* wolframite InO4Ta: r²SCAN+rVV10 formation energy per atom -2.68 eV atom⁻¹
* Li4OS3 (P3m1): MACE-MPA-0 (machine-learned potential) formation energy per atom -1.06 eV atom⁻¹
* As2Cl2VZr (Pm), ultrathin sheet, 1 layer: PBE+D3(BJ) formation energy per atom -0.66 eV atom⁻¹
* AsGaInN (P3m1): PBE formation energy per atom 0.22 eV atom⁻¹